First-principles data

NaCl (Fm-3m), in tension along [110], other stresses relaxed by HSE06 on r2SCAN geometries (remark: past the first instability in r2SCAN; on a coarse k-mesh that may miss the band edges) => E_g at σ_max(r2SCAN) 5.21 eV
amorphous In-Ga-Zn-O (In:Ga:Zn = 1:2:1), In atom (bonded to 6 O; 2.79 Å from the defect) at an O vacancy holding two H (charge +2; as one H on metal and a hydroxyl; the missing O was bonded to 2 Ga and 1 Zn; nearest metals Ga at 1.6 Å, Zn at 2.7 Å, Ga at 2.8 Å, Ga at 2.8 Å and Ga at 3.1 Å) by r2SCAN (remark: such values missed their lab check, which had only other elements; a learned potential made the glass) => ¹¹⁵In NQCC (C_Q) -204 MHz, asymmetry parameter of the nuclear quadrupole interaction 0.10
amorphous In-Zn oxide (In:Zn = 2:1), O atom (bonded to 1 In and 3 Zn; 2.60 Å from the defect) at interstitial H (charge -1; as H on metal; nearest metals Zn at 2.0 Å, In at 2.0 Å, Zn at 2.0 Å, Zn at 2.3 Å and Zn at 3.1 Å) by HSE06 on r2SCAN geometries (remark: such values missed their lab check; a learned potential made the glass; it may ionize in a larger cell; usually not the lowest form at this charge) => ¹⁷O QCC (C_Q) 2.72 MHz
rock-salt lead monoselenide (Fm-3m), substitutional Be impurity at the Pb site by DD-RSH-CAM (remark: this method missed its lab check) => single stable charge state of the dopant 0.00 e
CO on Se's site in free-standing monolayer 1T-PtSe2 by r2SCAN+rVV10 (remark: such values missed their lab check) => E(+/0) - E_VBM 0.05 eV, E_CBM - E(+/0) 1.52 eV, ε(+1/0) − E_vac -5.90 eV, E(0/-) - E_VBM 1.17 eV, E_CBM - E(0/-) 0.40 eV, ε(0/-1) − E_vac -4.78 eV
GaF3 (01-12) facet at its site of sixfold coordination, reaction Ga* + 3 F* + 2 Hacac(g) → Ga vacancy + GaF(acac)2(g) + 2 HF(g) at a top Ga atom (originally bonded to 6 F), surface unit cell of 2.01 nm² by HSE06-D3(BJ)//r2SCAN+rVV10 (remark: r2SCAN+rVV10 missed its lab check on which materials etch) => overall reaction energy per atom removed 3.05 eV
hydroxyl-terminated beta-Ga2O3 (010) surface carrying 5.8 OH/nm² at terminal sites and 5.8 OH/nm² at bridging sites, C atom (in CHO2; bonded to H and 2 O) of the adsorbed product of the step OH* + HCOOH → O2CH* + H2O, adsorbate coverage of 0.73 per nm² by r2SCAN on r2SCAN+rVV10 geometries (remark: the product may have lower forms; less sure, as electrons probably drifted into a level that the hole pulls down) => atoms-in-molecules (AIM) charge on C with the core vacancy present and its charge counted 0.46 e, change in adsorbate Bader electron population from the ground state to the core-hole state (overestimates electron transfer) 0.25
Co(0001) (clean surface), surface Co atom (bonded to 9 Co, and to Al of the adsorbate; level with the adsorbate-free surface's top heavy atom) beside intact adsorbed AlMe2Cl, adsorbate coverage of 1.19 per nm² by r2SCAN+rVV10 (remark: partly dissociated, with a bond stretched by over 18%; at best metastable, as a reacted form is lower) => shortest Co–Co bond 2.39 angstrom, upper end of the Co–Co bond-length range 2.51 angstrom, bond length between surface Co and adsorbate Al 2.51 angstrom
zinc-blende InP (F-43m), Nb on In's site, net spin 0 μB at charge +2 and 1 μB at charge +1 by HSE06 (remark: such barriers missed their lab check, and real ones can be far lower) => Marcus barrier height for electron trapping at the defect with charge +2 1.30 eV, ΔE_b for hole capture, q = +1 (classical, from potential energy curves along the configuration coordinate) 0.01 eV, Marcus hole-capture barrier, q = +1 0.01 eV
Cu3Al (Pmmn), free-standing 1.16 nm thick (010) film, with the a axis shorter than b, 9 atomic layers, both faces Al/Cu-terminated, 300 K, current along [001] by r2SCAN (remark: not checked against measurements) => conductance per unit width in the ballistic limit (Fermi energy shifted by -0.2 eV) 13.7 G₀/nm, conductance per unit width in the ballistic limit (Fermi energy shifted by -0.1 eV) 13.9 G₀/nm, conductance per unit width in the ballistic limit (Fermi energy shifted by +0.1 eV) 11.0 G₀/nm, conductance per unit width in the ballistic limit (Fermi energy shifted by +0.2 eV) 11.6 G₀/nm
beryllium-doped Hf0.5Zr0.5O2 in the polar Pca2_1 phase, Be on 3.12% of cation sites with compensating V_O on 1.56% of O sites, +2% biaxial strain relative to the polar phase's (111) plane, lowest-energy orientation for this phase, one Zr16Hf15BeO63 SQS cell by r2SCAN+rVV10 (remark: not checked against measurements) => minimum pseudocubic lattice parameter 5.087 angstrom, pseudocubic lattice parameter b_pc, with a_pc ≤ b_pc ≤ c_pc 5.107 angstrom, longest pseudocubic axis 5.282 angstrom
monoclinic ZrO2 (P21/c), Mg on Zr's site next to N on O's site, charge +2, spin 1/2, on the O site with 3 Zr at a mean 2.09 Å, about C1 symmetry, nucleus: Zr with 7 O at 2.04 to 2.47 Å, 3.54 Å from the atom with the most spin by PBEsol on HSE06 geometries (remark: the isotropic part is numerically unsure by about 3 MHz; the isotropic part lacks core polarization) => isotropic hyperfine parameter a for zirconium-91 -4.88 MHz